Calculated properties

- Ru2LuSi2 [I4/mmm, tetragonal]: Eliashberg theory (on r²SCAN's linear response, with PBEsol's spin-orbit correction) Sommerfeld coefficient γ (r2SCAN, SOC-corrected where applicable) 6.45 mJ/(mol K²), superconducting transition temperature from anisotropic Eliashberg theory in r2SCAN, including any correction for spin-orbit coupling 0.0 K, λ 0.31, isotropic Eliashberg Tc (r2SCAN, SOC-corrected where applicable) 0.0 K, electron–phonon coupling constant times mean square phonon energy (r2SCAN, including any spin–orbit correction) 211 meV², logarithmically averaged phonon energy ħω_log 18.4 meV
- Ga2RhLa5 [Pbam, orthorhombic]: r²SCAN with the coupling to phonons Sommerfeld coefficient γ (r2SCAN, SOC-corrected where applicable) 38.72 mJ/(mol K²)
- rock-salt YBi [Fm-3m]: Eliashberg theory (on r²SCAN's linear response, with PBEsol's spin-orbit correction) Sommerfeld coefficient γ (r2SCAN, SOC-corrected where applicable) 0.72 mJ/(mol K²), superconducting transition temperature from anisotropic Eliashberg theory in r2SCAN, including any correction for spin-orbit coupling 0.0 K, λ 0.11, isotropic Eliashberg Tc (r2SCAN, SOC-corrected where applicable) 0.0 K, electron–phonon coupling constant times mean square phonon energy (r2SCAN, including any spin–orbit correction) 23 meV², Allen-Dynes logarithmic average frequency ωln (r2SCAN, any SOC correction included) 12.1 meV
- AgPt3Sc4 [R-3m, rhombohedral]: Eliashberg theory (on r²SCAN's linear response, with PBEsol's spin-orbit correction) Sommerfeld coefficient γ (r2SCAN, SOC-corrected where applicable) 15.90 mJ/(mol K²), superconducting transition temperature from anisotropic Eliashberg theory in r2SCAN, including any correction for spin-orbit coupling 1.7 K, λ 0.656, isotropic Eliashberg Tc (r2SCAN, SOC-corrected where applicable) 1.4 K, relative spread of the superconducting gap over the Fermi surface (r2SCAN, with any SOC correction) 73 %, r2SCAN London penetration depth λL in the clean limit, including any SOC correction 65 nm